First-principles data

When kagome LuMn6Sn6 is calculated with GGA-PBE, the heat of formation is -0.11 eV/atom.

We ran r2SCAN meta-GGA on trigonal NbMn8Ni3 (space group P3m1) (remark: doubtful) and found that its calculated bandgap energy is 0.00 eV.